Calculations on the reaction CO* → C* + O* on Al/Cu-terminated θ-CuAl2(101) with harmonic transition-state theory on rev-vdW-DF2 (remark: this method missed its lab check on barriers; the surface itself rearranges) yield a log10 kb (s⁻¹ per site, unit coverages) at 300 °C of -5.2.
With r²SCAN, we obtain for interstitial Co at the perfect 60° dislocation in elemental silicon in Fd-3m (Burgers vector 1/2⟨110⟩, line along ⟨110⟩, glide plane (111), core structure: glide set, with a 5/7 ring and its core atoms paired along the line, one defect per 15.4 Å of line) (remark: this method missed its lab check) a segregation energy to the dislocation for charge state 0, sign chosen so that positive means attraction of 0.72 eV.
With LAK on r2SCAN+rVV10 geometries, we obtain for 2H-WSe2 (P63/mmc) with Sn on 4.17% of the W sites (6.7×10²⁰ cm⁻³) (bulk layered crystal, periodic array of neutral dopants, at the undoped r2SCAN+rVV10 lattice, site symmetry -6m2, no spin-orbit coupling) (remark: not checked against measurements; another form is close in energy, and other methods may prefer it) a shift on doping of the fourth-lowest level into which the conduction band edge splits (minority spin) of 0.384 eV and a spectral weight of the fourth-lowest level into which the conduction band edge splits (minority spin) of 7 %.
Calculations on substitutional Pb on the Mg site (PbMg) in ordered Mg0.5Zn0.5O in Pmc21 (ordered alloy) with HSE yield an emission FWHM at 300 K for hole capture in charge state 0 of 0.62 eV.
With GGA-PBEsol, we obtain for the band of the antisymmetric deformation of CH3 bonded to O (2 modes per cell) at the reacting site after the step O-H* + SiMe3(OMe) → O-SiMe2(OMe)* + CH4 on hydroxylated α-cristobalite SiO2(101) (single silanols, 4.9 OH/nm²) (1.6 nm² supercell) (remark: such values missed their lab check in r2SCAN+rVV10; the product may have lower forms) an intensity-weighted average harmonic wavenumber of 1425 cm⁻¹.
Calculations on the ligand transfer O* + Hacnac → O-H* + acnac* (acnac = 4-iminopent-2-en-2-olate), which hands acnac to a top Hf atom (originally bonded to 6 O) on bare monoclinic HfO2(-111) (1.31 nm² cell) with transition-state theory on ωB97M-V//r2SCAN+rVV10 (remark: not checked against measurements; the barrier may be largely the molecule's release from another site) yield a log10 k (k in s⁻¹) at 150 °C, starting from the adsorbed state of 8.6, a log10 k (k in s⁻¹) at 250 °C, starting from the adsorbed state of 9.4 and a log10 k (k in s⁻¹) at 350 °C, starting from the adsorbed state of 9.9.
With TASK, we obtain for an O vacancy near the interface of monoclinic HfO2 with its (001) face on amorphous SiO2 (6.2 Å into the a-SiO2 from interface 1) (remark: one site in one model; one charge is only metastable; includes a wider rearrangement of the stack; the same calculation in HSE06 missed its lab check) a trap energy above the monoclinic HfO2 valence band, +2/+1 transition of 6.56 eV.
With DD-RSH-CAM, we obtain for interstitial Ta in CuAu-ordered GaAlAs2 in P-4m2 (an ordered alloy) (remark: a lower state may be missing; spin-orbit coupling matters here, and is left out; less sure for a partly filled d or f shell; this method missed its lab check) a (0/−1) defect level below the bottom of the conduction band of 0.12 eV.
With RPBE//r2SCAN+rVV10, we obtain for AlN(10-10):F,H (one F per top Al, one H per top N) with 2.2 N nm⁻² each swapped for 3 F (surface unit cell of 0.93 nm²) (remark: a rebuilt layer, which a real surface needn't reach) a modification-induced vacuum level shift, measured against the potential deep inside the slab of 0.26 eV.
Calculations on the reaction CH3CH2I* → C2H5* + I* on Ru(0001) precovered with 1.3 COD per nm² (1.59 nm² cell, cod: 1,5-cyclooctadiene) with harmonic transition-state theory on r2SCAN+rVV10//rev-vdW-DF2 (remark: the same calculation in rev-vdW-DF2 missed its lab check on clean surfaces' barriers; any barrier to entering the layer is left out; further bonds break past the saddle) yield a decadic logarithm of the reactive sticking coefficient at 300 °C in the absence of blocking by the layer of 0.0.
With r2SCAN+rVV10, we obtain for an isolated slab of 4 cation layers cleaved from bulk rutile GeO2 (P42/mnm) along the (110) plane (2×1 surface unit cell, area 36 Å², HF adsorbed on both sides, 2 on each) (remark: not checked against measurements) a surface formation energy (mean of both faces, relative to the crystal and free HF at 0 K) of -0.17 J/m^2, a total energy referenced to the bulk P42/mnm rutile phase and isolated HF molecules (T = 0 K) of -48.8 meV per cation and a binding energy per adsorbed HF relative to the pristine film (negative for favorable binding) of -1.785 eV.
With DD-PBE0 on HSE06 geometries, we obtain for a Zr–Ge defect pair (ZrAl–GeAl) in corundum (aluminum(III) oxide) (charge -1, spin 1/2, about C3 symmetry, nucleus: O with 4 Al at 1.81 to 2.02 Å, 4.2 Å from the atom with the most spin, mean of 3 alike) an isotropic part of the ¹⁷O hyperfine tensor of -3.62 MHz, a ¹⁷O dipolar hyperfine coupling T (A∥ = a_iso + 2T) of -0.46 MHz and an integrated spin magnetization in the atom's Voronoi volume of 0.003 electrons.
With HSE, we obtain for F on O's site in amorphous In-Ga oxide (In:Ga = 1:5) (mean over sites, Fermi level at the conduction band minimum, against ½F2 and ½O2) (remark: a learned potential made the glass; not checked against measurements) a defect formation energy, q = +1 of -0.21 eV.
With r²SCAN, we obtain for Fe on Si's site at the Si core of the 90° Shockley partial in SiC in F-43m (Burgers vector 1/6⟨112⟩, line along ⟨110⟩, glide plane (111), core structure: glide set, with the double-period reconstruction, one defect per 12.3 Å of line) a shortest interatomic distance from Fe in the bulk crystal (charge state -1) of 2.00 Å, a net charge on the iron atom from Löwdin population analysis, for the bulk defect with total charge -1 of 1.36 e and a Hirshfeld moment on the Fe atom in the bulk crystal (q = -1) of 3.64 μ_B.
Calculations on HfI4* + SiI3* → HfI3* + SiI4* on the Si-terminated HfSi(210) surface, Miller indices referred to axes b < c < a with rev-vdW-DF2 (remark: this method puts whole depositions too far uphill; an adsorbate has partly split; a pose with a barely broken bond is lower) yield a ΔEr (each adsorbed species calculated separately) of 0.43 eV.
Calculations on the reaction Ir(acac)3* → Ir(acac)2* + acac* on Ir(211) precovered with 5.5 CH3 per nm² (1.82 nm² cell, acac: acetylacetonate) with optB88-vdW//rev-vdW-DF2 (remark: the same calculation in rev-vdW-DF2 missed its lab check on clean surfaces' barriers; the clean surface's value is doubtful) yield a transition-state destabilization relative to the clean surface, both energies referenced to the gas (positive = less stable) of 3.30 eV.
Calculations on H bound to the N vacancy in Ta5N6 in P63/mcm (nearest neighbors of H: 4 Ta) with PBEsol on rescaled r2SCAN geometries (remark: not checked against measurements; the real crystal is probably full of vacancies, unlike this ideal one) yield an Eb of interstitial H to the vacancy (no ZPE, Eb > 0 for attraction) of 1.28 eV and a zero-point-corrected vacancy binding energy E_bind of interstitial H (ZPE from r2SCAN, positive when binding is favorable) of 1.43 eV.
Calculations on the removal of one surface atom as CoCl3(g) on Cl adsorbed on clean Co(0001), coverage 6.3 nm⁻² (surface unit cell of 0.63 nm²) with r2SCAN+rVV10 (remark: not checked against measurements; an upper bound) yield a lowest-energy removal cost among the sites examined, any ligands taken off the surface of 6.93 eV.
Calculations on a vacancy–Na defect pair (VO–NaZn) in zinc monoxide (spin-polarized, total moment 0 μB at charge state +1 and 1 μB at charge state 0) with HISS (remark: one charge is never the lowest (negative U); this method missed its lab check) yield a (+1/0) defect level above the top of the valence band of 3.01 eV and a (+1/0) defect level below the bottom of the conduction band of 0.45 eV.
Calculations on Sc at the Σ11 symmetric tilt grain boundary of bcc Mo with boundary plane (332) and tilt axis [1-10] (0.93 nm² per solute atom) with GGA-PBEsol (remark: only its sign in r2SCAN was checked against measurements) yield a solute-induced change in the work of separation per solute atom in the Rice-Wang model, solute staying where cleavage leaves it (negative = embrittling) of -0.45 eV.
Calculations on SF6 on clean β-Si3N4(0001) (coverage 0.67 per nm², reacted: split into SF2 (on N) and 4 × F (on Si), 4 S-F bonds opened) with HSE06-D3//r2SCAN+rVV10 (remark: not checked against measurements; the surface is metastable, as it has a lower form; other products may be lower) yield a reactive chemisorption energy, gas-phase reference (negative = exothermic) of -13.33 eV.
With harmonic transition-state theory on optB88-vdW//rev-vdW-DF2, we obtain for the decomposition of adsorbed SiH2I2 to adsorbed SiH2I and adsorbed I on silicon-terminated NbSi2(10-12) with 13.7 preadsorbed silicon atoms per square nanometer (1.53 nm² surface supercell) (remark: the same calculation in rev-vdW-DF2 missed its lab check on clean surfaces' barriers; the surface itself rearranges; the layer has a lower arrangement that the search missed) a log10 kb (s⁻¹ per site, unit coverages) at 300 °C of -0.4.
Calculations on a surface O atom (bonded to 2 Zr, and to Hf of the adsorbate; 0.2 Å below the adsorbate-free surface's top heavy atom; O-Zr 2.14 to 2.17 Å, O-adsorbate Hf 2.00 Å) beside the adsorbed product of the step O-H* + O-Hf(C5H5)(NMe2)2* → (O)2Hf(C5H5)(NMe2)* + HNMe2 (earlier: HfCp(NMe2)3 binds at O-H and loses NMe2 as HNMe2) on hydroxylated monoclinic ZrO2(001), with 7.5 bridging OH per nm² (coverage 0.93 per nm²) with PBEsol ΔSCF on r2SCAN+rVV10 geometries (remark: its lab check passed, but had no case like this; the product may have lower forms) yield an O 1s BE (vs. E_vac of the adsorbate-free surface, one-point calibration to experiment) of 535.68 eV and a ΔEB(O 1s) relative to the substrate line of 0.55 eV.
Calculations on one adsorbed antimony atom at a step with a triangular microfacet (B type) on the (0001) surface of hafnium with transition-state theory on PBEsol (remark: the same calculation in r2SCAN+rVV10 missed its lab check on barriers) yield an edge-diffusion jump rate per path along the base of the step at 25 °C of 350000 s⁻¹, an edge-diffusion jump rate per path along the base of the step at 100 °C of 8.1e+06 s⁻¹, an edge-diffusion jump rate per path along the base of the step at 250 °C of 2.9e+08 s⁻¹ and an edge-diffusion jump rate per path along the base of the step at 400 °C of 2.1e+09 s⁻¹.